PBEsol run on NbK₃O₂SeS in Cm (remark: doubtful: the cell and its end members may not have kept one structure) finished: enthalpy of mixing ΔH_mix from the Fmm2 end members K₃NbO₂S₂ and K₃NbO₂Se₂ = -0.142 meV/atom